First-principles data

With rev-vdW-DF2, we obtain for Ir(100) with adsorbed IrF$_{4}$ an adsorption-induced change in zero-point energy of -0.01 eV, a Bader net charge Q$_{ads}$ of -1.10 e, a work function change upon adsorption at one adsorbate per 1.19 nm² of 0.13 eV and a maximum harmonic vibrational wavenumber of the adsorbate of 468 1/cm.

Calculations on CH$_{3}$I adsorbed on Si-terminated ZrSi$_{2}$(021) (axes c < a < b) with rev-vdW-DF2 yield an adsorption-induced change in zero-point energy of 0.01 eV, a Bader net charge Q$_{ads}$ of -0.07 e, a work function change upon adsorption at one adsorbate per 0.92 nm² of -0.64 eV and a maximum harmonic vibrational wavenumber of the adsorbate of 3100 1/cm.

Calculations on Ni(CO)$_{4}$ adsorbed on the (10-11) facet of Ni$_{2}$Al$_{3}$ with Al as the terminating layer with rev-vdW-DF2 yield an adsorption-induced change in zero-point energy of -0.03 eV, a Bader net charge Q$_{ads}$ of -4.81 e, a work function change upon adsorption at one adsorbate per 1.21 nm² of 0.83 eV and a maximum harmonic vibrational wavenumber of the adsorbate of 1994 1/cm.

Calculations on Al(acac)I2 adsorbed on Al/Cu-terminated η2-CuAl(001) (axes b < c < a) (acac: acetylacetonate) with rev-vdW-DF2 (remark: some starts fell apart, so it may be short-lived) yield an adsorption-induced change in zero-point energy of -0.03 eV, a Bader net charge Q$_{ads}$ of -1.69 e, a work function change upon adsorption at one adsorbate per 1.48 nm² of 0.02 eV and a maximum harmonic vibrational wavenumber of the adsorbate of 3057 1/cm.